First-principles data

| Compound | Space group | System | Theory | Remark | Result | experiment |
|---|---|---|---|---|---|---|
| Zr$_{4}$CrC$_{2}$N$_{3}$ | I4/mmm | - | r²SCAN | - | formation energy from the elements -1.38 eV per atom | - |
| CdZnS2 | P3m1 | -1.5% biaxial strain in the (0001) plane | PBE | - | calculated lowest direct band-gap energy E$_{dir}$ 1.236 eV | - |
| ordered Na$_{0.75}$Rb$_{0.25}$F | Imma | Imma-ordered, unlike-pair fraction 50% | PBE | - | maximum zone-centre vibrational frequency of the computational cell 366.5 cm-1; relative energy E$_{rel}$ (reference: Cmmm ordering) 57.20 meV atom⁻¹ | - |
| Co-Pt-Pd-Ni compound Co$_{2}$Pt$_{3}$PdNi$_{2}$ | Pmm2 | under biaxial strain of -1% in the (100) plane | PBE | - | distance from Pd to its farthest first-shell neighbor 2.744 Å; strain perpendicular to the (100) plane 1.192 % | - |
| Sb$_{2}$O$_{2}$BrI | P4mm | - | PBE+D3(BJ) | doubtful | harmonic average of the effective mass of holes over crystal directions 0.575 mₑ | - |
| hafnium tin chloride (HfSnCl$_{8}$) | P2 | - | PBE+D3(BJ) | - | formation energy from the elements -1.50 eV per atom | - |
| barium calcium titanium oxide (BaCaTi$_{2}$O$_{6}$) | P4/mmm | P4/mmm-ordered, unlike-pair fraction 67% | PBEsol | - | relative energy E$_{rel}$ (reference: Fm$\bar{3}$m ordering) -6.761 meV atom⁻¹ | - |
| indium gallium aluminum arsenide (In$_{4}$GaAlAs$_{6}$) | P3m1 | under biaxial strain of +1.6% in the (0001) plane | LDA | - | a 4.240 Å; c 20.27 Å; volumetric mass density 5.290 g cm⁻³; mean nearest-neighbour (NN) spacing 2.539 Å; shortest Al nearest-neighbour distance 2.439 Å; distance from Al to its farthest first-shell neighbor 2.542 Å | - |
| BC8 elemental tin | - | under uniaxial strain of +2% in the [001] direction | TPSS | - | calculated electronic band gap 0.00 eV | unstrained Sn (α, Fd-3m): band gap 0.0 eV (0 K) |
| sodium copper vanadium nitride (NaCuVN$_{2}$) | P$\bar{4}$m2 | - | r²SCAN | - | calculated electronic band gap 0.00 eV | - |
| Pb$_{6}$SeTe$_{5}$ | P$\bar{3}$m1 | under uniaxial strain of +1% in the [11$\bar{2}$0] direction | r²SCAN | - | CBM effective mass 0.18 mₑ | - |
| tin magnesium oxide (SnMgO$_{2}$) | - | 2D sheet, using the SnCdO$_{2}$ cell parameters | PBE | - | mean nearest-neighbour (NN) spacing 2.152 Å; thickness d from the bottommost to the topmost atom 1.274 Å; mean bond length between the Mg site and its 4 nearest neighbours 2.098 Å | - |